Calculated properties

Formula	Case	Method	Remark	Result
AlCl₃ on AlN(0001) with 75% of top Al sites capped by NH₂ and 25% by NH₃	coverage 1.00 per nm², intact	r2SCAN+rVV10	the slab has an unscreened polarization field	length of the shortest adsorbate-to-surface Al-N bond 2.05 Å; shortest N-H···Cl hydrogen bond length, from surface H to acceptor Cl 2.11 Å; largest change in Al-Cl bond length on adsorption 0.250 Å
AlMe3 adsorbed on β-Si3N4(0001) with 6.0 Si-H and 6.0 NH per nm²	coverage 0.67 per nm², intact	r2SCAN+rVV10	-	length of the shortest adsorbate-to-surface Al-N bond 2.19 Å; largest change in Al-C bond length on adsorption 0.032 Å
AlMe2Cl adsorbed on TiN(111), with a full layer of NH in the places of the next N	coverage 1.08 per nm², intact	r2SCAN+rVV10	an idealized termination; a bond of the surface opens	length of the shortest adsorbate-to-surface Al-N bond 1.93 Å; shortest N-H···Cl hydrogen bond length, from surface H to acceptor Cl 2.21 Å; largest change in Al-Cl bond length on adsorption 0.143 Å; largest change in Al-C bond length on adsorption 0.053 Å
AlEt3 adsorbed on bare cubic TaN(100), distorted	coverage 0.65 per nm², intact	rev-vdW-DF2	the thin slab distorts; the surface is metastable, as it has a lower form	length of the shortest adsorbate-to-surface Al-N bond 1.90 Å
AlMe2Cl adsorbed on a free monolayer of h-BN	coverage 0.74 per nm², intact	r2SCAN+rVV10	-	length of the shortest adsorbate-to-surface Al-N bond 2.35 Å; largest change in Al-Cl bond length on adsorption 0.036 Å; largest change in Al-C bond length on adsorption 0.015 Å